Calculations on a two-dimensional structure of monoclinic USeO5 (P21/m, monoclinic) (2-layer slab) with rVV10 yield an electron affinity (EA) of 5.21 eV.
With HSE, we obtain for a (101)-oriented surface of tetragonal FeIn2Se4 (I-42m, tetragonal) (film thickness 10.3 Å) (remark: doubtful: this k-mesh is coarse for a metal) an electron affinity (EA) of 4.64 eV.